Calculated properties

Q: What does r²SCAN give for N₅Ti₈ (space group P4̄m2)?
A: The unscreened Drude ħω_p is 2.84 eV, the first (lowest) plasmon energy is 14.74 eV, the Q_LSP (−ε′/ε″) at 633 nm is 0.24, the total solar absorptance of an opaque surface is 41 %, the visible light transmittance of a 10 nm film is 27 % and the energy width ΔE of the hyperbolic window is 0.00 eV.

Q: What does HSE06 give for C₁₃H₁₄ClN₃O₂ (space group P2₁)?
A: The calculated Eg^dir is 4.46 eV and the calculated E_gap with SO coupling is 4.42 eV.

Task: estimate the r²SCAN result for Cl₆Na₄Sn (space group Cmcm).
Answer: cell volume per atom 23.5 Å³/atom

Q: What does r²SCAN give for CuNb₃Ru₄ (space group I4/mmm)?
A: The magnitude of e²qQ/h at the Cu site is 3.63 MHz and the maximum copper nuclear quadrupole resonance (NQR) frequency is 1.82 MHz.

Task: estimate the r2SCAN+rVV10 result for Bi₂Cu₂LaO₄Te₂ (space group I4/mmm).
Answer: La 5d partial density of states at the Fermi level per eV per La atom 0.007, La 4f partial density of states at the Fermi level per eV per La atom 0.002, Bi 6s partial density of states at the Fermi level per eV per Bi atom 0.018, Bi 6p partial density of states at the Fermi level per eV per Bi atom 0.061, Cu 3d partial density of states at the Fermi level per eV per Cu atom 0.26 and O 2p partial density of states at the Fermi level per eV per O atom 0.017

Task: estimate the r2SCAN+U+rVV10 result for Fr₂I₆Mn (space group Fm3̄m).
Answer: calculated bandgap energy 0.00 eV

Q: What does r²SCAN give for Ba3Ge2B6O16 (space group P-1)?
A: The 45 component of the elastic stiffness tensor in Voigt notation is -15.2 GPa, the 46 component of the elastic stiffness tensor in Voigt notation is 7.2 GPa and the 56 component of the elastic stiffness tensor in Voigt notation is 4.3 GPa.

Task: estimate the r²SCAN result for AgAu₅Zn₆ (space group Immm).
Answer: Ag 4d partial density of states at the Fermi level per eV per Ag atom 0.030, Au 5d partial density of states at the Fermi level per eV per Au atom 0.049 and Zn 3d partial density of states at the Fermi level per eV per Zn atom 0.004